Computed values

Task: estimate the HSE06 on r²SCAN geometries result for heavily doped InGaZnO₄ (R3m) in which 1.4×10²¹ manganese atoms per cm³ replace 11.1% of the gallium atoms (crystal with separate Ga and Zn layers, neutral dopants in a periodic supercell, undoped r2SCAN lattice parameters, without SOC) (remark: not checked against measurements).
Answer: Mn contribution to the conduction band minimum 1.1 % and spin splitting at the bottom of the conduction band (E_minority − E_majority) 0.026 eV

Task: estimate the DD-r²SCAN + one-dimensional multiphonon theory with HSE06 coupling result for a C–La defect pair (C(O)–La(Hf)) in monoclinic hafnium dioxide (4-fold Hf-coordinated O site, mean distance 2.20 Å, total magnetic moment 1 μB for q = 0 and 0 μB for q = -1) (remark: such values missed their lab check badly, and real capture can be far faster).
Answer: direct nonradiative multiphonon electron capture cross section at T = 300 K, initial charge state 0 2.6e-21 cm²

Task: estimate the RPBE on rescaled r²SCAN geometries result for a free-standing 0.69 nm thick (010) film of PdSi in Pnma (4 atomic layers) (remark: this method missed its lab check on elements' work functions).
Answer: work function Φ 4.48 eV

Q: What does r²SCAN+rVV10 give for antipolar orthorhombic (Pbca) HfO2 with Mg on 3.12% of the cation sites and Nb on 6.25% of the cation sites (stress-free, one quasi-random Hf29Nb2MgO64 cell) (remark: not checked against measurements)?
A: The energy relative to the polar o-phase (Pca2_1) is -18.6 meV per formula unit.

Q: What does harmonic transition-state theory on rev-vdW-DF2 give for HCOOH* → CHOH* + O* on EtCp-precovered Ru(101̄5) (1.8 EtCp/nm²) (simulation cell of 1.69 nm² in the surface plane) (remark: this method missed its lab check on clean surfaces' barriers; any barrier to entering the layer is left out)?
A: The log10(reaction probability per collision from the gas) at 300 °C, site blocking by the layer ignored is -0.2.

Task: estimate the PBEsol on r²SCAN geometries result for Fe solute in ruthenium monosilicide in Pm3̄m, #221 (element-rich limits at μ_i = μ_i(pure element) or where a vacancy formation energy reaches zero, other compounds neglected) (remark: not checked against measurements).
Answer: equilibrium E_a for interstitial diffusion from the ground-state site, Ru-rich 5.91 eV and equilibrium E_a for interstitial diffusion from the ground-state site, Si-rich 6.83 eV

Q: What does harmonic transition-state theory on RPBE//rev-vdW-DF2 give for the reaction Co(acac)3* → Co(CH3C(O)CHC(CH2)O)(acac)2* + H* on Si-terminated CoSi2(111) precovered with 2.0 acac per nm² (1.49 nm² cell, acac: acetylacetonate) (remark: may be too fast, as any rise to the separated fragments isn't counted)?
A: The log10(reaction probability per collision from the gas) at 300 °C, site blocking by the layer ignored is -28.9.

Task: estimate the r²SCAN+rVV10//rev-vdW-DF2 result for the conversion of SiH₃N(C(CH₃)(NCH(CH₃)₂))(CH(CH₃)₂) adsorbed on Co(0001) into surface-bound SiH₂N(C(CH₃)(NCH(CH₃)₂))(CH(CH₃)₂) and one hydrogen adatom (remark: not checked against measurements; a lower, chelated state may have been missed).
Answer: ΔE_rxn (species adsorbed separately) -2.49 eV

Q: What does PBEsol at r²SCAN's lattice give for a native B interstitial in boron nitride in F4̄3m, #216 (charge 0, C2v symmetry, local vibrational mode: the 2nd highest of 3, mostly of atoms other than the defect's B) (remark: may lie within the host's longitudinal optical band)?
A: The mode frequency (harmonic) is 1358 cm-1.

Q: What does r²SCAN+rVV10 give for the reaction Al-N + H2S → Al-SH + H-N of one molecule with one Al-N bond in amorphous AlN network (representative Al–N bond of 1.97 Å, attacked Al 4-coordinated by N, leaving N bonded to 4 Al at 89°, 107° and 112° to the bond, product state) (remark: a learned potential made the glass; other bonds change too; the molecule falls apart with no barrier)?
A: The interatomic distance from the attacked Al center to the leaving-group N is 3.38 Å, the Al···S separation of the attacked centre and the guest molecule's S is 2.25 Å, the d(S_molecule–H_transferred) is 1.95 Å and the separation between the departing nitrogen and the hydrogen being transferred is 1.04 Å.

Task: estimate the HSE06 on r²SCAN geometries result for a Ga atom (bonded to 4 O; 2.97 Å from the defect) at an O vacancy (charge +2; the missing O was bonded to 2 Ga and 1 Zn; nearest metals Zn at 2.6 Å, Ga at 2.9 Å, Ga at 3.0 Å, Zn at 3.1 Å and Zn at 3.2 Å) in non-crystalline In–Ga–Zn oxide with [In]:[Ga]:[Zn] = 1:1:2 (remark: such values missed their lab check; a learned potential made the glass; includes a lasting rearrangement of the glass).
Answer: quadrupole interaction constant C_Q of the ⁷¹Ga nucleus 24.4 MHz

Task: estimate the ωB97X-D3(BJ) result for an intermediate complex in the ligand exchange MoO₂Br₂ + TiCl₄ → MoO₂BrCl + TiBrCl₃ in the gas phase (S = 0, new bonds formed and old bonds not yet broken).
Answer: Mo–Br distance (bond broken in the reaction) 2.59 Å, Mayer bond order for the molybdenum–bromine bond that undergoes cleavage in the reaction 0.63, Ti–Cl distance (bond broken in the reaction) 2.42 Å, Mayer bond order for the titanium–chlorine bond that undergoes cleavage in the reaction 0.63, Mo–Cl distance (bond formed in the reaction) 2.51 Å and bond order (Mayer) of the Mo–Cl bond formed on going from reactants to products 0.55

Task: estimate the DD-r²SCAN result for a Be–vacancy defect pair (Be(Ga)–V(Ga)) in gallium(III) nitride (energetically preferred configuration in each charge state) (remark: the pair may not be bound; not checked against measurements).
Answer: min eig(P_ij), elastic dipole tensor, q = -3, E_F − E_VBM = 0 (positive for expansion) -6.0 eV, intermediate principal double-force moment of the defect (elastic dipole, positive = expansive), charge -3, Fermi level at the top of the valence band -3.8 eV and largest principal elastic dipole component, q = -3, Fermi level referenced to and set at the VBM (positive sign for lattice dilation) 1.9 eV

Q: What does r²SCAN on HSE06 geometries give for Cd on Si's site in zinc-blende SiGe in F-43m (an ordered alloy, charge -1, spin 1/2, about Cs symmetry, nucleus: Si with 4 Ge at 2.39 to 2.41 Å, 6.2 Å from the atom with the most spin, mean of 2 alike) (remark: sensitive to the k-mesh)?
A: The site spin magnetisation (Voronoi-cell integration) is 0.026 electrons.

Task: estimate the transition-state theory on RPBE//r²SCAN+rVV10 result for the etch step (*N)3SiF + FNO(g) → (*N)2SiF2 + *N(NO) (FNO breaking the Si-N back bond) on a-Si₃N₄ (4.3 F nm⁻², 4.3 NH nm⁻²) (reacting Si: initial d(Si-F) = 1.58 Å, d(Si-N) = 1.73, 1.77, 1.80 Å, 1.77 Å bond broken, 1.16 nm² supercell) (remark: r2SCAN+rVV10 missed its lab check on barriers; a lower path may exist; its edge-sharing tetrahedra may be unusually reactive; one patch of a glass that a learned potential made; one site of one small amorphous model; the saddle may be that of another motion; the surface is metastable, as it has a lower form).
Answer: log base 10 of the number of barrier crossings per second per open site from the gas at 25 °C and 1 Torr -14.1, log base 10 of the number of barrier crossings per second per open site from the gas at 250 °C and 1 Torr -7.7 and log base 10 of the number of barrier crossings per second per open site from the gas at 600 °C and 1 Torr -4.1

Task: estimate the ωB97M(2) with measured sublimation enthalpies result for the reaction WOF4(g) + 3/2 N2H4(g) → W(s) + 3/2 N2(g) + H2O(g) + 4 HF(g) (remark: the same calculation in ωB97M-V missed its lab check).
Answer: ΔH_r at 298 K 0.46 eV

Task: estimate the r²SCAN+rVV10 result for Hf₀.₅Zr₀.₅O₂:Zn (3.12 cat%) in the monoclinic P21/c phase with compensating V_O on 1.56% of sites (coherent with the (111) plane of the polar phase at +2% biaxial strain, in its own most stable orientation, one SQS supercell (Zr₁₆Hf₁₅ZnO₆₃)).
Answer: O effective coordination number 3.4 and average bond length l_av of O 2.127 Å

Task: estimate the r²SCAN on r²SCAN+rVV10 geometries result for an O atom (bonded to C; O-C 1.14 Å; one of 3 alike) of intact adsorbed dicobalt hexacarbonyl tert-butylacetylene on bare NiSi(010), in the setting Pnma, whose b is the shortest axis (coverage 0.44 per nm²) (remark: the thin slab distorts; the surface is metastable, as it has a lower form; partly dissociated, with a bond stretched by over 18%; a bond of the surface opens).
Answer: Bader charge on O in the ground state -1.14 e and range of initial-state O 1s core-level shifts among like atoms (max − min) 0.11 eV

Task: estimate the rev-vdW-DF2 result for the band of the antisymmetric N-C stretch of CH3 bonded to N (one mode per cell) at the reacting site after the step SiMe3(NMe2) → SiMe3* + NMe2* on bare MgO(100) (lateral cell size 1.4 nm²) (remark: the product may have lower forms).
Answer: d_avg of the bonds involved in the stretching mode 1.441 Å

Q: What does B3LYP-D4/C-PCM give for the first transition state in the aqueous cleavage of the Si-O bond of Si(CH3)2-O in the ring Si(CH3)2O(SiH2O)3 (a cluster model of a low-k organosilicate) by F⁻ (3 further explicit waters, etchant at 1 mol/L, associative path; at this point: Si-F forms)?
A: The Si–O distance to the leaving group is 1.678 Å, the imaginary frequency (absolute value) is 106 cm-1, the forming Si–F bond distance is 2.149 Å and the forming bond–leaving group bond angle is 80 °.

Q: What does r2SCAN give for H interstitial in 3:1:2 (In:Si:Zn) amorphous In-Si-Zn oxide (E_F at CBM, ½H₂ as reference state, 145-atom structure no. 1) (remark: a learned potential made the glass; the activation energy is too high, to judge by measurements on In-Ga-Zn oxides)?
A: The E_f + E_m (lowest formation energy, long-range migration barrier), q = +1 is 0.06 eV.

Task: estimate the HSE06 result for a Ga–Ga defect pair (Ga(Si)–Ga(Si)) in 4H-carborundum (4H polytype, charge -1, spin 1/2, on the hexagonal site of Si and the hexagonal site of Si, about Cs symmetry, nucleus: Si with 4 C at 1.82 to 1.90 Å, 1.82 Å from the atom with the most spin) (remark: the isotropic part lacks core polarization).
Answer: isotropic hyperfine constant a(²⁹Si) 22.4 MHz and anisotropic ²⁹Si hyperfine constant b (A∥ = a + 2b) -0.15 MHz

Q: What does LAK on r²SCAN geometries give for an O atom (bonded to 3 Ga; 3.93 Å from the defect) at an O vacancy holding two H (charge +2; as one H on metal and a hydroxyl; the missing O was bonded to 3 Ga; nearest metals Ga at 1.7 Å, Ga at 2.1 Å, Ga at 2.9 Å, Ga at 3.3 Å and Ga at 3.4 Å) in amorphous form of Ga₂O₃ (remark: such values missed their lab check; a learned potential made the glass)?
A: The oxygen-17 quadrupolar coupling C_Q is 5.52 MHz.

Task: estimate the PBEsol on r²SCAN geometries result for an interstitial Mn atom in porous organosilicate glass (SiCOH) with two methyls per three Si atoms (charge state 0, averaged over cells) (remark: not checked against measurements; the glass is a bond-switching model).
Answer: activation barrier for moving 10 Å from the ground-state site 1.56 eV

Q: What does r2SCAN give for a substitutional As impurity at the O site in baddeleyite (zirconium oxide) (3-fold Zr-coordinated O site, mean distance 2.09 Å, total magnetic moment 0 μB for q = +7 and 1 μB for q = +6) (remark: it has rearranged away from the named sites; one charge is never the lowest (negative U); an unsure charge correction; such energies were too low in their lab check)?
A: The classical (Franck-Condon) emission energy for radiative electron capture at charge +7 is 0.75 eV.

Task: estimate the DD-PBE0 result for H interstitial in 3:1:2 (In:Sn:Zn) amorphous In-Sn-Zn oxide (S2 (145-atom structural model)) (remark: a learned potential made the glass; the activation energy is too high, to judge by measurements on In-Ga-Zn oxides).
Answer: long-range migration barrier from the lowest-energy site, charge state +1 1.05 eV

Task: estimate the harmonic transition-state theory on r²SCAN+rVV10//rev-vdW-DF2 result for *BHCl → *BCl + *H over Rh(100) (remark: the same calculation in rev-vdW-DF2 missed its lab check on barriers; the saddle is mainly another motion than the bond's breaking).
Answer: log10 of the forward rate coefficient in s⁻¹ at 200 °C 11.8, log10 of the forward rate coefficient in s⁻¹ at 300 °C 12.0, log10 of the forward rate coefficient in s⁻¹ at 400 °C 12.2 and common logarithm of the rate constant of the back reaction in s⁻¹ per site, at 300 °C and unit coverages 2.3

Q: What does LAK on r²SCAN geometries give for iodine-doped ZnSe (F-43m) with a dopant concentration of 3.4×10²⁰ atoms/cm³ (1.56% of the selenium replaced) (non-SOC calculation, ordered array of neutral impurities, host at its undoped r2SCAN lattice constants) (remark: not checked against measurements)?
A: The Fermi level referenced to the CBM in the charged, jellium-compensated undoped cell with as many conduction electrons is 0.803 eV.

Task: estimate the HSE06 on r²SCAN geometries result for heavily doped InGaZnO₄ (R3m) in which 1.4×10²¹ iodine atoms per cm³ replace 2.78% of the oxygen atoms (Ga and Zn each in their own layers, supercell of neutral dopants, dopant site with 1 Ga and 3 Zn nearest neighbors, lattice constants from undoped r2SCAN, SOC not included) (remark: this method missed its lab check).
Answer: calculated E_g(charged) − E_g(neutral) for the undoped host with as many extra electrons in jellium -0.130 eV, upward shift of the absorption onset energy (pristine host, same electron density, uniform neutralising background) 1.257 eV, m*_e,opt of the undoped host at matched carrier density with jellium compensation 0.443 m₀ and unscreened Drude plasma energy with the dopants replaced by jellium at the same free-electron density 2.06 eV

Task: estimate the r²SCAN+rVV10 result for the band of the Hf-N stretch of N bonded to two C and Hf (mixed with the rock of CH3 bonded to N; symmetric N-C stretch of CH3 bonded to N; 2 modes per cell) at the reacting site after the step Zr-O-H* + Hf(NMe2)4 → Zr-O-Hf(NMe2)3* + HNMe2 (earlier: ZrCl4 binds at O-H and loses Cl as HCl, then H2O replaces the grafted group's Cl with OH, releasing HCl (three times)) on α-cristobalite SiO2(101) with 4.9 single silanols per nm² (1.6 nm² cell) (remark: not checked against measurements; the product may have lower forms).
Answer: integrated IR absorption intensity per cell, polarised along the surface normal 12 km/mol

Task: estimate the HSE06 result for a nitrogen dangling bond with three Ga neighbours plus an added F atom, near the interface of SiO₂ grown on the polar faces of GaN (depth 1.1 Å in the GaN, N-polar (0001̄) face against SiO₂, interface 2) (remark: one site in one model; the passivant doesn't stay bonded at the defect; the defect moves or rebonds away from this site).
Answer: net spin polarization N↑ − N↓ in charge state -1 1 μ_B, shortest bond distance from the F atom, to a neighbouring Ga, charge state -1 1.897 Å, IAO partial charge on F (charge state -1) -0.51 e and largest atomic Hirshfeld spin population, on N, charge state -1 0.73 μ_B

Task: estimate the rev-vdW-DF2 result for the reaction SiClI* → SiI* + Cl* on Si-terminated Mo5Si3(110) (remark: this method missed its lab check).
Answer: activation energy (E_a) relative to the adsorbed reactant state 0.75 eV